Calculated properties

compound  case  functional  remark  result
methyl-terminated amorphous SiO2 with residual OH (2.8 Si-CH3 and 1.4 OH per nm²), a model of SiOCH  inhibitor layer of (diethylamino)trimethylsilane (bound by SiMe3(NEt2) + H* → SiC3H9* + C4H11N), 1.45 nm² cell  r²SCAN+rVV10  this method missed its lab check on layers' densities and losses; another form might fill its gaps; one patch of a glass that a learned potential made; the slab may have a lower form  differential reaction energy per molecule between coverages of 0 and 0.7 nm⁻² -1.06 eV; differential reaction energy per molecule between coverages of 0.7 and 1.4 nm⁻² 0.17 eV
amorphous WO3 with 4.1 OH per nm² (a model of tungsten's native oxide)  inhibitor layer of butylphosphonic acid (bound by BuPO3H2 + OH* → PC4H10O3* + H2O), 1.46 nm² cell  rev-vdW-DF2//r²SCAN+rVV10  r2SCAN+rVV10 missed its lab check on layers' densities and losses; one more molecule would fit; one patch of a glass that a learned potential made  differential reaction energy per molecule between coverages of 0.7 and 1.4 nm⁻² -1.00 eV; differential reaction energy per molecule between coverages of 1.4 and 2 nm⁻² -0.46 eV
bare Cu(111)  inhibitor layer of thiophene (bound by thiophene → C4H3S* + ½ H2), 1.48 nm² cell  rev-vdW-DF2//r²SCAN+rVV10  r2SCAN+rVV10 missed its lab check on layers' densities and losses  differential reaction energy per molecule between coverages of 0 and 0.7 nm⁻² 0.07 eV; differential reaction energy per molecule between coverages of 0.7 and 1.3 nm⁻² -0.01 eV; differential reaction energy per molecule between coverages of 1.3 and 2 nm⁻² -0.07 eV; differential reaction energy per molecule between coverages of 2 and 2.7 nm⁻² 0.00 eV; differential reaction energy per molecule between coverages of 2.7 and 3.4 nm⁻² -0.01 eV; differential reaction energy per molecule between coverages of 3.4 and 4 nm⁻² 0.01 eV
clean (110) facet of Mo  inhibitor layer of butanethiol (bound by BuSH → C4H9S* + ½ H2), 1.54 nm² cell  r²SCAN+rVV10  this method missed its lab check on layers' densities and losses  differential reaction energy per molecule between coverages of 3.9 and 4.6 nm⁻² -2.48 eV; differential reaction energy per molecule between coverages of 4.6 and 5.2 nm⁻² -2.15 eV; differential reaction energy per molecule between coverages of 5.2 and 5.9 nm⁻² -2.35 eV; differential reaction energy per molecule between coverages of 5.9 and 6.5 nm⁻² -0.08 eV
clean W(110) single-crystal surface  ordered monolayer of the thiol C12H10S (R-SH → RS* + ½ H2, R = biphenyl-4-yl)  optB88-vdW on rev-vdW-DF2 geometries  not checked against measurements; a small difference, which magnifies errors  reaction energy per additional molecule as coverage goes from 3.54 to 4.04 nm⁻² (negative if favourable) -2.4 eV; reaction energy per additional molecule as coverage goes from 4.04 to 4.72 nm⁻² (negative if favourable) -3.6 eV
HfO2(001) (monoclinic, clean surface)  ordered monolayer of the phosphonic acid C6H7O3P (R-PO(OH)2 → RPO3H* + H*, R = phenyl, H* on a surface anion)  rev-vdW-DF2  not checked against measurements; a small difference, which magnifies errors; at one density or more, includes a rearrangement of the surface; at one density or more, protons moved, so the layer isn't quite the equation's product  reaction energy per additional molecule as coverage goes from 2.53 to 3.79 nm⁻² (negative if favourable) -2.9 eV
pristine Cu2O(111)  ordered monolayer of the thiol C12H26S (R-SH → RS* + H*, R = dodecyl, H* on a surface anion)  r²SCAN+rVV10 on rev-vdW-DF2 geometries  not checked against measurements; a non-stoichiometric surface may be more stable; a small difference, which magnifies errors; at one density or more, the molecules pull a cation off the surface, and may etch it; at one density or more, includes a rearrangement of the surface  reaction energy per additional molecule as coverage goes from 3.23 to 4.84 nm⁻² (negative if favourable) -2.5 eV
clean Ru(0001) single-crystal surface  ordered monolayer of the phosphonic acid C8H19O3P (R-PO(OH)2 → RPO3H* + ½ H2, R = octyl)  r²SCAN+rVV10 on rev-vdW-DF2 geometries  not checked against measurements; a small difference, which magnifies errors  reaction energy per additional molecule as coverage goes from 3.17 to 3.97 nm⁻² (negative if favourable) -3.2 eV; reaction energy per additional molecule as coverage goes from 3.97 to 4.54 nm⁻² (negative if favourable) -3.6 eV
bare rutile TiO2(110)  ordered monolayer of the phosphonic acid C12H27O3P (R-PO(OH)2 → RPO3H* + H*, R = dodecyl, H* on a surface anion)  r²SCAN+rVV10 on rev-vdW-DF2 geometries  not checked against measurements; sensitive to the slab's thickness; a small difference, which magnifies errors; at one density or more, protons moved, so the layer isn't quite the equation's product  reaction energy per additional molecule as coverage goes from 2.61 to 3.49 nm⁻² (negative if favourable) -2.9 eV
clean TiN(100) surface  inhibitor layer of butylphosphonic acid (bound by BuPO3H2 → PC4H10O3* + ½ H2), 1.78 nm² cell  optB88-vdW//r²SCAN+rVV10  r2SCAN+rVV10 missed its lab check on layers' densities and losses; its electronic state is in doubt  differential reaction energy per molecule between coverages of 0 and 0.6 nm⁻² -3.09 eV; differential reaction energy per molecule between coverages of 0.6 and 1.1 nm⁻² -3.95 eV; differential reaction energy per molecule between coverages of 1.1 and 1.7 nm⁻² -3.60 eV; differential reaction energy per molecule between coverages of 1.7 and 2.2 nm⁻² -3.76 eV; differential reaction energy per molecule between coverages of 2.2 and 3.4 nm⁻² -3.30 eV; differential reaction energy per molecule between coverages of 3.4 and 3.9 nm⁻² -3.19 eV
hydroxyl-terminated α-Al2O3(0001) (bridging OH, 15.3 nm⁻²)  ordered monolayer of the aminosilane C16H21NSi (O-H* + R-SiMe2(NMe2) → O-SiMe2R* + HNMe2, R = biphenyl-4-yl)  BEEF-vdW on rev-vdW-DF2 geometries  not checked against measurements; a small difference, which magnifies errors; at one density or more, includes a rearrangement of the surface  reaction energy per additional molecule as coverage goes from 2.56 to 3.41 nm⁻² (negative if favourable) 0.8 eV
hydroxylated monoclinic ZrO2 (-111) surface with a bridging OH density of 4.5 nm⁻²  inhibitor layer of pyridine (bound by pyridine → pyridine*), 1.33 nm² cell  rev-vdW-DF2//r²SCAN+rVV10  r2SCAN+rVV10 missed its lab check on layers' densities and losses; this layer may not form  differential reaction energy per molecule between coverages of 0 and 0.8 nm⁻² -1.05 eV; differential reaction energy per molecule between coverages of 0.8 and 1.5 nm⁻² -1.13 eV; differential reaction energy per molecule between coverages of 1.5 and 2.3 nm⁻² -1.07 eV; differential reaction energy per molecule between coverages of 2.3 and 3 nm⁻² -1.11 eV; differential reaction energy per molecule between coverages of 3 and 3.8 nm⁻² -0.89 eV; differential reaction energy per molecule between coverages of 3.8 and 4.5 nm⁻² -0.49 eV
Si(100)-(2×1), with one Cl on each dimer atom  inhibitor layer of butanethiol (bound by BuSH + Cl* → C4H9S* + HCl), 1.18 nm² cell  ωB97M-V//r²SCAN+rVV10  r2SCAN+rVV10 missed its lab check on layers' densities and losses; this layer may not form  differential reaction energy per molecule between coverages of 5.1 and 5.9 nm⁻² 0.32 eV
clean Co(0001) single-crystal surface  ordered monolayer of the phosphonic acid C12H27O3P (R-PO(OH)2 → RPO3H* + ½ H2, R = dodecyl)  optB88-vdW on rev-vdW-DF2 geometries  not checked against measurements; a small difference, which magnifies errors  reaction energy per additional molecule as coverage goes from 3.17 to 3.81 nm⁻² (negative if favourable) -2.9 eV; reaction energy per additional molecule as coverage goes from 3.81 to 4.76 nm⁻² (negative if favourable) -3.1 eV
amorphous Si3N4 with 4.3 NH2 and 4.3 NH per nm²  inhibitor layer of methanethiol (bound by MeSH + NH2* → CH3S* + NH3), 1.16 nm² cell  HSE06-D3(BJ)//r²SCAN+rVV10  r2SCAN+rVV10 missed its lab check on layers' densities and losses; one patch of a glass that a learned potential made; the slab has a lower form; this layer may not form  differential reaction energy per molecule between coverages of 0 and 0.9 nm⁻² -0.36 eV; differential reaction energy per molecule between coverages of 0.9 and 1.7 nm⁻² -0.28 eV; differential reaction energy per molecule between coverages of 1.7 and 2.6 nm⁻² -0.21 eV; differential reaction energy per molecule between coverages of 2.6 and 3.4 nm⁻² -0.09 eV; differential reaction energy per molecule between coverages of 3.4 and 4.3 nm⁻² 0.39 eV